With r2SCAN, we obtain for Sc2TeS2 (Fddd, no. 70) (temperature: 300) a lattice thermal conductivity in its best direction at 300 K by the Boltzmann equation in r2SCAN of 4.91 W/(m K), a mean lattice thermal conductivity with one isotope of each element at 300 K by the Boltzmann equation in r2SCAN of 4.40 W/(m K), a share of the heat-carrying phonons' scattering that is by four-phonon collisions in r2SCAN at 300 K of 3.99 %, a free path beyond which half of the heat is carried at 300 K by the Boltzmann equation in r2SCAN of 56.5 nm, a lattice thermal conductivity along a at 300 K by the Boltzmann equation in r2SCAN of 4.91 W/(m K) and a lattice thermal conductivity along b at 300 K by the Boltzmann equation in r2SCAN of 4.78 W/(m K). With r2SCAN, we obtain for ordered Sn0.75Ge0.25O2 (Immm, no. 71) a lattice thermal conductivity in its best direction at 300 K by the Boltzmann equation in r2SCAN of 34.51 W/(m K). With r2SCAN, we obtain for BeAl2S4 (I-4, no. 82) (temperature: 300) a lattice thermal conductivity in its best direction at 300 K by the Boltzmann equation in r2SCAN of 26.67 W/(m K), a mean lattice thermal conductivity with one isotope of each element at 300 K by the Boltzmann equation in r2SCAN of 24.22 W/(m K), a share of the heat-carrying phonons' scattering that is by four-phonon collisions at 300 K by the Boltzmann equation in r2SCAN of 4.5 %, a free path beyond which half of the heat is carried at 300 K by the Boltzmann equation in r2SCAN of 105.7 nm, a lattice thermal conductivity along a at 300 K by the Boltzmann equation in r2SCAN of 22.45 W/(m K) and a lattice thermal conductivity along b at 300 K by the Boltzmann equation in r2SCAN of 22.45 W/(m K). With r²SCAN+rVV10, we obtain for Mg2CdTe3 (Imm2, no. 44) (temperature: 300) a lattice thermal conductivity in its best direction at 300 K by the Boltzmann equation in r2SCAN of 6.13 W/(m K), a mean lattice thermal conductivity with one isotope of each element at 300 K by the Boltzmann equation in r2SCAN of 5.51 W/(m K), a share of the heat-carrying phonons' scattering that is by four-phonon collisions at 300 K by the Boltzmann equation in r2SCAN of 19.0 %, a free path beyond which half of the heat is carried at 300 K by the Boltzmann equation in r2SCAN of 143.9 nm, a lattice thermal conductivity along a at 300 K by the Boltzmann equation in r2SCAN of 6.13 W/(m K) and a lattice thermal conductivity along b at 300 K by the Boltzmann equation in r2SCAN of 5.00 W/(m K). Calculations on pyrochlore Lu2Ge2O7 (Fd-3m) with r2SCAN yield a lattice thermal conductivity in its best direction at 300 K by the Boltzmann equation in r2SCAN of 4.51 W/(m K). Calculations on Cu2GeO3 (Cmc21, no. 36) with r2SCAN yield a lattice thermal conductivity in its best direction at 300 K by the Boltzmann equation in r2SCAN of 2.75 W/(m K). With r2SCAN, we obtain for zinc carbodiimide (ZnCN2) (I-42d, no. 122) a lattice thermal conductivity in its best direction at 300 K by the Boltzmann equation in r2SCAN of 6.47 W/(m K). Calculations on TlScS2 (P63/mmc) with r2SCAN yield a lattice thermal conductivity in its best direction at 300 K by the Boltzmann equation in r2SCAN of 2.91 W/(m K) and a rise in the lattice thermal conductivity in r2SCAN at 300 K with one isotope of each element of 0.39 %. With r²SCAN+rVV10, we obtain for neodymium oxysulphide (Nd2O2S) (P-3m1, no. 164) a lattice thermal conductivity in its best direction at 300 K by the Boltzmann equation in r2SCAN of 17.62 W/(m K). Calculations on ZnAlAsSe (R3m) with r²SCAN+rVV10 yield a lattice thermal conductivity in its best direction at 300 K by the Boltzmann equation in r2SCAN of 20.42 W/(m K). Calculations on CuBe2GaSe4 (I-42m, no. 121) with r2SCAN yield a lattice thermal conductivity in its best direction at 300 K by the Boltzmann equation in r2SCAN of 17.82 W/(m K). Calculations on ordered Mg0.75Zn0.25Se (P-43m, no. 215) with r2SCAN yield a lattice thermal conductivity in its best direction at 300 K by the Boltzmann equation in r2SCAN of 16.15 W/(m K).